Simulation summary

[PW6B95-D3(BJ)//ωB97X-D3(BJ)] the gas-phase oxidative addition W(CO)5 + NH3 → WH(NH2)(CO)5 (remark: the same calculation in ωB97M-V missed its lab check on activation energies): activation enthalpy ΔH‡ at 298 K for the singlet pathway from isolated reactants = 87.5 kJ/mol